First-principles data

DFT-LDA predicts that CaTiO$_3$ perovskite with 2 Na on Ca sites and 1 oxygen vacancy per 8 f.u. (lowest arrangement found, stress-free, space group P1, pseudocubic axes a ≤ b ≤ c) (remark: not checked against measurements; the perovskite cell's tilts and polarity may come from its cation order) has an average bond angle at anions shared by neighboring octahedra of 154.2 deg and a largest cell-angle deviation Δθ$_{max}$ from 90° of 1.2 deg.

DFT-LDA predicts that CaTiO$_3$ in the perovskite structure with 1 La and 1 Ga substituting for Ca and Ti, respectively, per 8 f.u. (one quasi-random cell, stress-free, space group P1, pseudocubic axes a ≤ b ≤ c) (remark: not checked against measurements; the perovskite cell's tilts and polarity may come from its cation order) has an average bond angle at anions shared by neighboring octahedra of 153.9 deg and a largest cell-angle deviation Δθ$_{max}$ from 90° of 1.0 deg.

DFT-LDA gives the Sr$_4$Sn$_3$O$_{10}$ member of the Ruddlesden-Popper homologous series (stress-free, space group P21/c, the ideal Ruddlesden-Popper cell's axes a ≤ b) (remark: not checked against measurements; the Ruddlesden-Popper cell can't hold tilts that may lower it) an average bond angle at anions shared by neighboring octahedra of 157.1 deg and a largest cell-angle deviation Δθ$_{max}$ from 90° of 0.4 deg.